| Compound | Symmetry | Case | Theory | Remark | Result |
|---|---|---|---|---|---|
| a 4-atom Ti cluster on Rh(111) | - | unreacted with the surface | DFT (PBEsol) | the same calculation in r2SCAN+rVV10 missed its lab check | flat-lying to heaped or upright conversion energy 3.65 eV |
| Si on Sn's site in free-standing monolayer SnS (puckered) | - | - | r²SCAN+rVV10 | - | q at E_F = E_VBM + E_g/2 0.00 e |
| HfO2/SiO2/Si0.75Ge0.25(001) (channel strained to Si) | - | Si atom (bonded to 1 O at 1.63 Å, 1 C at 1.86 Å and 2 Ge at 2.37 Å; bonded to the added C; 0.4 Å into the Si0.75Ge0.25 from the Si0.75Ge0.25/SiO2 interface at the channel's lower face) at a Si dangling bond (backed by two Ge and one O) with added CH3 (charge 0; 1.1 Å into the amorphous SiO2 from the Si0.75Ge0.25/SiO2 interface at the channel's lower face) in a stack | HSE06 hybrid DFT | one small model of the interface; the alloy is an ordered stand-in | q_IAO(Si) in the ground state 0.93 e |
| metathesis reaction RhF6 + SiCl4 → RhClF5 + SiCl3F in the gas phase | - | - | transition-state theory with Eckart tunneling on PBE0-D3(BJ)//ωB97X-D3(BJ) | not checked against measurements; in ωB97M-V at 300 °C it's limited by collisions, so only an upper bound; overstated, as the saddle lies below the reactants; a second search found a slower path, over a saddle | log10 rate constant (cm3 molecule-1 s-1, 100 °C, high-P limit) -11.2; log10 rate constant (cm3 molecule-1 s-1, 200 °C, high-P limit) -11.8; log10 rate constant (cm3 molecule-1 s-1, 300 °C, high-P limit) -12.1; log10 rate constant (cm3 molecule-1 s-1, 400 °C, high-P limit) -12.3 |
| layered hexagonal (held flat) Al0.75Sc0.25N with Hf on 2.08% of the cation sites and C on 2.08% of the anion sites | - | stress-free, one quasi-random Al35Sc12HfCN47 cell | r²SCAN+rVV10 | - | effective coordination number of nitrogen 4.6; mean bond distance of N to its bonded neighbours 2.001 Å; effective coordination number of carbon 4.9; mean bond distance of C to its bonded neighbours 2.017 Å |
| reaction of the F⁻ ion with SiH(SiH3)2-H (a cluster model of Si) in water that breaks the Si-H bond | - | no added explicit water, 1 mol L⁻¹ etchant, associative reaction path | ωB97M-V/SMD//B3LYP-D4 | this method missed its lab check; no saddle was found, so a constrained structure stands in for it; with so few waters the separated reactants lie too high, so the etchant seems too reactive | electronic energy ΔE of the first TS (formation of the silicon-fluorine bond) with the isolated reactants as zero -28.7 kJ mol⁻¹; electronic energy of the second transition state (Si–H bond breaking) with respect to the isolated reactants 46.4 kJ mol⁻¹ |
| β-Si3N4 | - | C atom occupying a N lattice site next to a B atom occupying a Si lattice site (C_N–B_Si), N sublattice position coordinated by 3 Si atoms, mean separation 1.74 Å, total spin magnetization 1 μB (charge state -1), 0 μB (charge state -2), metastable state of the -1 defect | DD-r²SCAN | the pair isn't bound at some charges; such values missed their lab check | E_em for electron capture at q = -1 (vertical, if radiative) 2.38 eV; vertical photoionization energy for electron emission from charge state -2 4.02 eV; vertical emission energy for radiative capture of a hole by the defect in charge state -2 2.93 eV; E_opt (vertical), hole photoionization to the valence band from charge -1 4.57 eV |
| DB_N (back bonds to two Si) near the Si(110)/SiO2 interface (nitrided SiO2) | - | 0.3 Å into the amorphous SiO2 from interface 2, total charge 0, reaction: N-H + H′2 → N-H′ + HH′ | HISS | one path at one site in one model; the same calculation in HSE06 missed its lab check | E(initial) w.r.t. isolated passivated site (q = 0) + gas-phase H2 0.31 eV; transition-state energy relative to the isolated neutral passivated site and gas-phase H2 3.69 eV; final-state energy E_FS measured from the neutral passivated site and gas-phase H2 at infinite separation 0.30 eV |
| amorphous indium-gallium oxide (2:1 In:Ga) | - | In atom (bonded to 6 O at 2.13 to 2.25 Å) (the lower in coupling of 2 such), quenched structure 4, no defects | LAK on r²SCAN geometries | such values missed their lab check, which had only other elements; a learned potential made the glass | indium-115 quadrupolar coupling C_Q -69 MHz |
| gas-phase reaction Rh(Me-amd)(CO)2 + H2 → RhH(CO)2 + HMe-amd | - | Me-amd: N,N'-dimethylacetamidinato | transition-state theory on ωB97M-V//PBE0-D3(BJ) | not checked against measurements; the saddle lies below the separated products; a lower saddle may have been missed; oxidative addition wasn't searched | log10 of the pseudo-first-order rate constant in s⁻¹ at 100 Pa of co-reactant and 400 °C -2.0 |
| tetragonal MoSi2 | I4/mmm | (001) cleavage with Nb replacing Mo atoms at the fracture plane, C11b structure, Nb sheet of 2.44 nm⁻² or 1 per 4 primitive surface cells, uncharged cell, fracture plane between atomic layers spaced 1.33 Å, Si outermost on each face | r2SCAN meta-GGA | - | traction at a rigid opening displacement of 0.25 Å 26.6 GPa; traction at a rigid opening displacement of 0.45 Å 33.7 GPa; traction at a rigid opening displacement of 0.58 Å 34.6 GPa; traction at a rigid opening displacement of 0.65 Å 34.4 GPa; traction at a rigid opening displacement of 0.9 Å 31.2 GPa; traction at a rigid opening displacement of 1.4 Å 18.8 GPa |
| a single Re adatom on Si(111), with one F on each top Si atom | - | - | r²SCAN+rVV10 | an idealized termination | shortest interatomic distance to Si at the top of the lowest hopping barrier 2.22 Å; height above the topmost atom of the clean surface at the saddle point of the lowest-barrier hop -0.59 Å; magnitude of the adatom's Hirshfeld spin moment at the transition state of the lowest-barrier hop 0.90 Bohr magnetons |